First-principles data

PBEsol ΔSCF on r2SCAN+rVV10 geometries run on clean amorphous Al2O3 surface, surface Al atom (bonded to 3 O, and to O of the adsorbate; 0.2 Å below the adsorbate-free surface's top heavy atom) beside adsorbed atomic O, coverage = 0.90/nm2 (remark: one small patch, and a learned potential made the glass; its calibration, in a metal, may not carry over) finished: Al 2p3/2 binding energy (referenced to the vacuum level of the adsorbate-free surface, calibrated to one measured line) = 79.66 eV
PBEsol ΔSCF on r2SCAN+rVV10 geometries run on bare AlN(10-10), surface Al atom (bonded to 3 N, and to O of the adsorbate; 0.1 Å below the adsorbate-free surface's top heavy atom) beside intact adsorbed iPrOH, coverage 1.08 per nm² (remark: its lab check passed, but had no case like this; its calibration, in a metal, may not carry over; at best metastable, as a reacted form is lower) finished: Al 2p3/2 binding energy (referenced to the vacuum level of the adsorbate-free surface, calibrated to one measured line) = 78.04 eV
r2SCAN ΔSCF on r2SCAN+rVV10 geometries run on clean NiAl(110), surface Al atom (bonded to 6 Ni and 2 Al, and to Cl of the adsorbate; 0.2 Å above the adsorbate-free surface's top heavy atom; one of 2 alike) beside intact adsorbed AlMeCl2, coverage = 1.08/nm2 (remark: its lab check passed, but had no case like this; its calibration, in a metal, may not carry over) finished: Al 2p3/2 core-level binding energy relative to EF (calibrated against one experimental peak) = 72.89 eV
RPBE ΔSCF on r2SCAN+rVV10 geometries run on clean RuAl(110), surface Al atom (bonded to 6 Ru and 3 Al, and to 2 C and Co of the adsorbate; 0.2 Å below the adsorbate-free surface's top heavy atom) beside intact adsorbed CoCp(CO)2, coverage = 1.00/nm2 (remark: its lab check passed, but had no case like this; its calibration, in a metal, may not carry over) finished: Al 2p3/2 core-level binding energy relative to EF (calibrated against one experimental peak) = 72.35 eV